Crystal  Symmetry  measured  Method  Remark  Result
rhombohedral CuRhY3  R3, rhombohedral  -  DFT (r2SCAN)  -  ρ 6.09 g/cc; decomposition energy ΔEd (compound minus competing phases) 35 meV/atom; cohesive energy (E_coh) 4.80 eV per atom; DOS at EF 1.03 per eV per atom
tetragonal Ti2Ba3O7  I4/mmm, tetragonal  -  hybrid DFT (HSE06)  -  theoretical electronic band gap 3.39 eV
orthorhombic tin(II) chloride  Pnma, orthorhombic  -  DFT (r2SCAN)  without LO-TO splitting  highest-frequency Γ mode without LO–TO splitting 258 cm⁻¹
rhombohedral NbNaTe2  R3m, rhombohedral  -  r²SCAN+rVV10  -  E_form -0.76 eV per atom
rhombohedral YGeTe3  R-3, rhombohedral  -  r²SCAN+D4  -  V/N 34.1 Å³ per atom
Tc6Sn2Sb3As9  C2  -  r²SCAN+rVV10  -  V/N 18.0 Å³ per atom
tetragonal NbHgCsTe4  I-4, tetragonal  -  r²SCAN, of the electrons alone, at long wavelengths  -  refr. index 2.624; birefringence Δn 0.260
monoclinic lithium scandium bromide  C2/m, monoclinic  -  DFT (r2SCAN)  -  V/N 25.1 Å³ per atom
trigonal CoTiAs2  P-3m1, trigonal  -  DFT (r2SCAN)  -  magnetic moment 0.32 Bohr magnetons per atom
orthorhombic K2TeS2  Cmc21, orthorhombic  -  DFT (r2SCAN)  -  theoretical smallest direct gap 1.37 eV
rhombohedral AuSb6  R-3, rhombohedral  -  r²SCAN, from the optical spectrum  -  intraband plasma frequency 8.52 eV
KCu6S2  I4/mmm  -  r²SCAN+rVV10  -  ρ 5.86 g/cc; decomposition energy ΔEd (compound minus competing phases) 9 meV/atom; cohesive energy (E_coh) 3.92 eV per atom; DOS at EF 0.16 per eV per atom
tetragonal InHgAg5Pd  P4/mmm, tetragonal  -  PBEsol, Reuss's bound at 300 K  -  BR (300 K, PBEsol) 108 GPa
tetragonal Pt4CsSi4  I422, tetragonal  -  r²SCAN, for the best-conducting or the mean polarisation  -  ħω at interband Im ε = 1 (best-conducting or mean polarization) 0.34 eV; lowest plasmon energy for the most conductive or the average polarisation 21.88 eV
Li2Ba2MoO6  C2/m  -  DFT (r2SCAN)  -  V/N 13.2 Å³ per atom
tetragonal stannous oxide  -  formation enthalpy = -69.1 kcal/mol (298 K)  DFT (r2SCAN)  -  E_form -1.36 eV per atom
rhombohedral Be2RbF5  R32, rhombohedral  -  DFT (r2SCAN)  -  magnetic moment 0.00 Bohr magnetons per atom
rhombohedral WSi2P4  R3m, rhombohedral  -  r²SCAN+rVV10 with independent particles and HSE06's gap, at long wavelengths  -  independent-particle birefringence Δn in the long-wavelength limit 0.641; long-wavelength refractive index (IPA) 3.69
orthorhombic Sr2Ge2Bi  Cmmm, orthorhombic  -  r²SCAN+rVV10  -  V/N 28.5 Å³ per atom
orthorhombic YPrO3  Pnma, orthorhombic  -  DFT (r2SCAN)  4f levels left out  theoretical electronic band gap 5.37 eV
tetragonal BaLi2P2  I4/mmm, tetragonal  -  r²SCAN+rVV10  -  effective hole mass mh* along the direction of smallest mass 0.35 m_e; maximum eigenvalue of the hole effective-mass tensor 0.85 m_e; hole DOS mass 1.93 m_e; energy separation to the next band at the valence band maximum 0.54 eV; smallest separation ΔE_min to the next band for near-edge hole states 0.00 eV; splitting between the spin-up and spin-down valence band maxima 0.00 eV
orthorhombic BeHI  Cmc21, orthorhombic  -  r²SCAN+rVV10  -  E_form -0.39 eV per atom
cubic AlLiK2F6  Fm-3m, cubic  -  DFT (r2SCAN)  -  theoretical smallest direct gap 8.89 eV
cubic AlTlO2  Fd-3m, cubic  -  hybrid DFT (HSE06)  -  E_form -2.12 eV per atom
Ca4Al4Si4H3  P3m1  -  DFT (r2SCAN)  -  decomposition energy ΔEd (compound minus competing phases) 14 meV/atom; cohesive energy (E_coh) 3.68 eV per atom; DOS at EF 0.08 per eV per atom
tetragonal scandium tantalate  I41md, tetragonal  -  DFT (r2SCAN)  without LO-TO splitting  highest-frequency Γ mode without LO–TO splitting 846 cm⁻¹
hexagonal CsAs4O6Cl  P6/mmm, hexagonal  -  G0W0 with the Bethe-Salpeter equation (from r²SCAN)  -  lowest direct exciton energy (G0W0+BSE) 5.14 eV; theoretical excitonic binding energy entering the optical bandgap 0.82 eV
rhombohedral SnY4Ge3O14  R-3m, rhombohedral  -  DFT (r2SCAN)  -  CBM effective mass 0.36 m_e
chalcopyrite AlInAs2  -  -  hybrid DFT (HSE06)  -  V/N 25.4 Å³ per atom
rhombohedral Zn2MgPbTe4  R3m, rhombohedral  -  hybrid DFT (HSE06)  -  theoretical smallest direct gap 2.19 eV
pyrite-type MgSe2  -  -  r²SCAN+rVV10  -  ρ 4.53 g/cc; decomposition energy ΔEd (compound minus competing phases) -22 meV/atom; cohesive energy (E_coh) 3.41 eV per atom
rhombohedral ScCsO2  R3m, rhombohedral  -  DFT (r2SCAN)  -  V/N 16.2 Å³ per atom